| formula | space group | method | lightness (L*) | CIELAB a* | b* (CIELAB color) | CIELAB chroma C* |
|---|---|---|---|---|---|---|
| CoNiRh | Imm2 | DFT-r2SCAN | 86 | 0.00 | 1 | 1 |